| crystal | case | theory | mean length of its O-Zr bonds to the surface (before the kick) [Å] | Bader charge of the kicked O (before the kick) [e] | mean Bader charge of the Zr bonded to it (before the kick) [e] |
|---|---|---|---|---|---|
| fluorinated monoclinic ZrO2(001), with 7.5 bridging F per nm² | recoil ejection of O from the surface, O sitting 0.22 Å below the top atom, 2-fold coordinated to substrate Zr, kicked straight out along the normal, lateral cell area 1.07 nm², 0 K | r2SCAN | 1.96 | -1.17 | 2.67 |